DFT (PBEsol) run on ZrTiS4 [P-4m2], external pressure of 8 GPa finished: unit-cell parameter a = 4.182 Å, lattice parameter c = 6.016 Å, ρ = 4.219 g cm⁻³, nearest-neighbor distance averaged over all atoms = 2.437 Å, shortest Ti nearest-neighbour distance = 2.401 Å, largest Ti–ligand distance in the first coordination shell = 2.401 Å